Simulation summary

Hf₂SiN₄ (space group R3m) by PBE0@PBE -> calculated smallest direct gap 1.669 eV